Computed values

* reaction Ni(CH2CHCH2)2(g) + 17/2 O2(g) → Ni(s) + 6 CO2(g) + 5 H2O(g): r2SCAN+rVV10//rev-vdW-DF2 (remark: this method missed its lab check, putting depositions too far uphill) reaction energy (electronic) -36.35 eV, free energy change of the reaction at 200 °C, 1 bar of each gas -36.79 eV, free energy change of the reaction at 300 °C, 1 bar of each gas -36.94 eV, free energy change of the reaction at 400 °C, 1 bar of each gas -37.10 eV